Computed values

crystal	system	method	remark	segregation energy from a substitutional site in bulk RuAl (negative if bound) [eV]
Ru substituting for Al at the Σ7 (321)[-111] symmetric tilt grain boundary in CsCl-type RuAl	substituting on the most open Al site, one antisite atom per 1.00 nm²	r²SCAN	not checked against measurements	-0.18